| Formula | Case | Theory | Remark | Desorption energy [eV] |
|---|---|---|---|---|
| otherwise clean InP(111)A-2×2 | reaction C2H5* → C2H5(g) (desorption of a radical) at a surface In atom, a neighbouring P bears nothing, 1.80 nm² cell | RPBE//r2SCAN+rVV10 | not checked against measurements | 0.60 |